H2O adsorbed on Ru(0001) precovered with 11.8 F per nm², 1.02 nm² cell / rev-vdW-DF2 / smallest bond length between O of the adsorbate and Ru of the surface: 2.10 Å / d(O–H) in the adsorbate: 1.00 Å